First-principles data

DD-PBE0 on HSE06 geometries gives a vacancy–chlorine defect pair (V$_{O}$–Cl$_{O}$) in monoclinic zirconia [#14] (charge 0, spin 1/2, on the O site with 3 Zr at a mean 2.09 Å and the O site with 3 Zr at a mean 2.09 Å, about C1 symmetry, nucleus: Zr with 7 O at 2.06 to 2.25 Å, 3.36 Å from the atom with the most spin) (remark: not checked against measurements) a quadrupole coupling eQVzz/h of ⁹¹Zr of -27.5 MHz.